[OFR2] cubic W₇Ge (space group Pm3̄, cubic): ΔH_f = 0.17 eV/atom